{"formula": "shorted parallel-plate capacitor made of (0001)-oriented WZ AlN and (111)-oriented, titanium-terminated TiN electrodes", "case": "8 cation planes thick, rock-salt TiN strained to fit the film, abrupt single-domain model, with 1/3 N removed for each outermost cation at its top interface, at the bottom electrode", "xc": "LDA on r²SCAN+rVV10 geometries", "remark": "the same calculation in r2SCAN+rVV10 missed its lab check; sensitive to spin; includes any change in the interface's bonding", "change in electron Schottky barrier height on polarization reversal (P away from minus toward the electrode) [eV]": -0.24}
{"formula": "ferroelectric Pca2_1 Hf0.5Zr0.5O2(001) film sandwiched between Zr-terminated ZrB2(0001) electrodes under short-circuit conditions", "case": "single-domain ordered-alloy film of 8 cation layers, abrupt interfaces, AlB2-type ZrB2 coherently strained to the film, cubic fluorite as the polarization reference", "xc": "TASK on r²SCAN+rVV10 geometries", "remark": "the same calculation in r2SCAN+rVV10 missed its lab check; includes any change in the interface's bonding", "change in electron Schottky barrier height on polarization reversal (P away from minus toward the electrode) [eV]": 0.80}
{"formula": "WN(0001)/w-Ga0.67Sc0.33N(0001)/WN(0001) junction in short circuit with W termination of both electrodes", "case": "thickness 8 cation planes, zigzag-chain ordered alloy (minority cation), NiAs-type WN electrodes strained to the film's lattice, monodomain", "xc": "PBEsol on r²SCAN+rVV10 geometries", "remark": "the same calculation in r2SCAN+rVV10 missed its lab check; an interface reacted; includes any change in the interface's bonding", "change in electron Schottky barrier height on polarization reversal (P away from minus toward the electrode) [eV]": 0.02}
{"formula": "short-circuited Ru(0001)/Pca2_1-ZrO2(111)/Ru(0001) heterostructure", "case": "6 cation planes thick, hcp Ru strained to fit the film, abrupt single-domain model, polarization counted from cubic fluorite, with 1 O removed for each outermost cation at its top interface, at the bottom electrode", "xc": "RPBE on r²SCAN+rVV10 geometries", "remark": "the same calculation in r2SCAN+rVV10 missed its lab check; includes any change in the interface's bonding", "change in electron Schottky barrier height on polarization reversal (P away from minus toward the electrode) [eV]": -0.25}